First-principles data

rutile O2Ru, (001) in-plane biaxial strain of -1%; optB88-vdW; density of states N(E) averaged over approximately EF ± 0.2 eV 0.575 states/eV per atom; E_strain 2.788 meV atom⁻¹; ⟨σ∥⟩ (tension positive) -4.255 GPa
TiPd2 (space group I4/mmm), at 20 GPa; WC; density of states N(E) averaged over approximately EF ± 0.2 eV 0.638 states/eV per atom; Fermi-surface average of vF 3.528 10⁵ m/s
CoCuPt4Ru2 (space group #123); PBEsol; density of states N(E) averaged over approximately EF ± 0.2 eV 1.155 states/eV per atom; spin polarization around the Fermi energy -5.84 %; largest atomic spin magnetic moment 1.862 μB
BaF2Mg (space group #166); r2SCAN; density of states N(E) averaged over approximately EF ± 0.2 eV 0.110 states/eV per atom
Ir7Sn (space group #225); LDA; density of states N(E) averaged over approximately EF ± 0.2 eV 0.799 states/eV per atom
CuY4Zn (space group #123); PBEsol; density of states N(E) averaged over approximately EF ± 0.2 eV 1.344 states/eV per atom
Al3TiZr4 (space group #69); optB88-vdW; density of states N(E) averaged over approximately EF ± 0.2 eV 0.966 states/eV per atom; spin polarization around the Fermi energy -8.33 %; largest atomic spin magnetic moment 0.623 μB
Al4Ca2Ge3Li (space group #115); HSE12s; density of states N(E) averaged over approximately EF ± 0.2 eV 0.333 states/eV per atom
Ca2GdIr (space group #63); PBEsol; density of states N(E) averaged over approximately EF ± 0.2 eV 0.611 states/eV per atom; spin polarization around the Fermi energy 3.62 %; largest atomic spin magnetic moment 6.925 μB
PbHg2Te3 (space group P-3m1), at 1 GPa; r2SCAN; density of states N(E) averaged over approximately EF ± 0.2 eV 0.286 states/eV per atom
CrFe3 (space group Pm-3n); r2SCAN (remark: doubtful); density of states N(E) averaged over approximately EF ± 0.2 eV 0.543 states/eV per atom; spin polarization around the Fermi energy -27.36 %; Voigt–Reuss–Hill shear modulus 104.3 GPa; Hill-averaged Young's modulus 251.0 GPa; elastic modulus C11 368.0 GPa; elastic modulus C12 27.25 GPa
Ba2Ag4CuGe3 (space group P-4m2), +1% biaxial strain in the (001) plane; PBEsol (remark: doubtful); density of states N(E) averaged over approximately EF ± 0.2 eV 0.410 states/eV per atom
V2Ir3Zn (space group P4/mmm), at 1.5 GPa; PBEsol+SOC; density of states N(E) averaged over approximately EF ± 0.2 eV 0.924 states/eV per atom
AuLa3N3 (space group #123), [100] axis strained uniaxially by +2.25%; SOGGA; density of states N(E) averaged over approximately EF ± 0.2 eV 0.263 states/eV per atom; E_strain 4.170 meV atom⁻¹; axial stress under uniaxial loading (tensile positive) 3.449 GPa
Pt2Te3 (space group R-3m); HSE06+D3(BJ); density of states N(E) averaged over approximately EF ± 0.2 eV 0.197 states/eV per atom
MnS2 (space group #164); LDA; density of states N(E) averaged over approximately EF ± 0.2 eV 0.743 states/eV per atom; Fermi-surface average of vF 3.129 10⁵ m/s; spin polarization around the Fermi energy -27.65 %; largest atomic spin magnetic moment 2.240 μB; MAE per atom (> 0 for easy axis) -0.081 meV atom⁻¹; MCA energy density (+ easy axis, − easy plane) -0.865 MJ/m³ [lab value: MnS2 (pyrite, Pa-3): ordered moment = 5 μB (for Mn)]
CoCu2Sc (space group #123), same cell size and shape as ScIr2Co; r2SCAN; density of states N(E) averaged over approximately EF ± 0.2 eV 0.707 states/eV per atom; Fermi-surface average of vF 2.598 10⁵ m/s; spin polarization around the Fermi energy -29.46 %; largest atomic spin magnetic moment 1.074 μB
C2CoLa (space group #129); PBEsol; density of states N(E) averaged over approximately EF ± 0.2 eV 0.284 states/eV per atom
Ca3TaO6 (space group C2/m), +4.5% biaxial strain in the (100) plane; rSCAN; density of states N(E) averaged over approximately EF ± 0.2 eV 0.876 states/eV per atom
TaNbAu8 (space group P4/m); MGGAC; density of states N(E) averaged over approximately EF ± 0.2 eV 0.796 states/eV per atom
NbSTi (space group #129); HSE06+D3(BJ); density of states N(E) averaged over approximately EF ± 0.2 eV 0.349 states/eV per atom
CuPt-ordered AsIn2Sb (space group #160), pressurized to 2 GPa; PBEsol; density of states N(E) averaged over approximately EF ± 0.2 eV 0.035 states/eV per atom
Cd3PbTe4 (space group #221); PBEsol; density of states N(E) averaged over approximately EF ± 0.2 eV 0.267 states/eV per atom; Voigt–Reuss–Hill shear modulus 24.34 GPa; Hill-averaged Young's modulus 63.34 GPa; elastic modulus C11 103.1 GPa; elastic modulus C12 28.18 GPa; elastic modulus C44 18.11 GPa
MoP2 (space group #12); optB86b-vdW; density of states N(E) averaged over approximately EF ± 0.2 eV 0.246 states/eV per atom
Co4PdSi5 (space group P4/m); SOGGA; density of states N(E) averaged over approximately EF ± 0.2 eV 0.596 states/eV per atom; spin polarization around the Fermi energy -0.78 %; largest atomic spin magnetic moment 0.240 μB
Ag5In4Ni (space group #12); r2SCAN; density of states N(E) averaged over approximately EF ± 0.2 eV 0.409 states/eV per atom
URhIn (space group P-62m), +1% biaxial strain in the (0001) plane; PBEsol; density of states N(E) averaged over approximately EF ± 0.2 eV 2.107 states/eV per atom; spin polarization around the Fermi energy 57.51 %; largest atomic spin magnetic moment 1.687 μB; E_strain 1.478 meV atom⁻¹; ⟨σ∥⟩ (tension positive) 0.793 GPa
LiO6TiZr2 (space group #87); MS2; density of states N(E) averaged over approximately EF ± 0.2 eV 0.266 states/eV per atom
Sc2Se (space group #164); vdW-DF3-opt1; density of states N(E) averaged over approximately EF ± 0.2 eV 1.013 states/eV per atom
Ti2Ta2Nb2C3 (space group C2/m); PBEsol; density of states N(E) averaged over approximately EF ± 0.2 eV 0.467 states/eV per atom
AuCu2GaSe4 (space group #121), (100) in-plane biaxial strain of +1%; LDA (remark: doubtful: the average over energy may be far from the value at the Fermi level itself, and can even change the other way); density of states N(E) averaged over approximately EF ± 0.2 eV 0.618 states/eV per atom
Al5CoMn4 (space group #123), (001) in-plane biaxial strain of +1%; r2SCAN; density of states N(E) averaged over approximately EF ± 0.2 eV 0.475 states/eV per atom; spin polarization around the Fermi energy -35.22 %; largest atomic spin magnetic moment 2.856 μB; E_strain 1.663 meV atom⁻¹; ⟨σ∥⟩ (tension positive) 2.084 GPa